Simulation summary

Formula	Space group	System	Method	Calculated band gap [eV]
barium tin oxide (Ba3Sn2O7)	#65	-2.4% biaxial strain parallel to (100)	hybrid DFT (HSE06)	3.64